formula; space group; method; remark; net magnetic moment μ [μB/atom]
FeTiO3; P-1; r2SCAN+U+rVV10; -; 0.00
La3Mn2Ga3O12; R3; r²SCAN; the magnetic order is undecided; 0.10